{"formula": "baddeleyite (zirconia)", "case": "F_i–H_i complex, charge +1, spin 1/2, about C1 symmetry, nucleus: Zr with 7 O at 2.06 to 2.33 Å and 1 F at 2.25 Å, 2.23 Å from the atom with the most spin", "xc": "r2SCAN on HSE06 geometries", "remark": "the isotropic part is numerically unsure by about 3 MHz; the isotropic part lacks core polarization; in a test radical the isotropic part was over 25% off the all-electron value", "isotropic ⁹¹Zr hyperfine coupling a [MHz]": 3.68}